crystal & symmetry & functional & calculated electronic band gap [eV] \\
\hline
PtPoO$_{4}$ & Pbcn & r2SCAN+rVV10 & 0.65 \\
SrNi5Ge2P & Cmcm & r2SCAN meta-GGA & 0.00 \\
CoLi$_{2}$SiO$_{4}$ & Pc & r2SCAN+U & 4.03 \\
La$_{3}$TaAs$_{5}$ (lanthanum tantalum arsenide) & P6$_{3}$/mcm & r2SCAN meta-GGA & 0.00 \\